First-principles data

- ScNi4H4 (I4/m): r2SCAN meta-GGA enthalpy of formation -0.24 eV atom⁻¹